Simulation summary

| Formula | System | Functional | Remark | Result |
|---|---|---|---|---|
| substrate-free ZrO2 film with a thickness of 6 cation layers, cut parallel to the (100) plane of the polar Pca21 crystal | polar axis c, with 2 NH3 taken up on each face per 26 Å² cell | r2SCAN+rVV10 | not checked against measurements; sensitive to the arrangement of H | size of the vacuum-level shift from one face to the other 0.00 eV; ΔIP vs. bare film (bulk VBM reference, mean of both surfaces) -3.47 eV |
| a free-standing (010) film of 6 cation layers cut from monoclinic (P21/c) Hf0.5Zr0.5O2 | Hf and Zr in alternate planes, with 2 × (O replaced by NH) on each face per 27 Å² cell | LDA on r2SCAN+rVV10 geometries | not checked against measurements; sensitive to the arrangement of H | size of the vacuum-level shift from one face to the other 0.01 eV |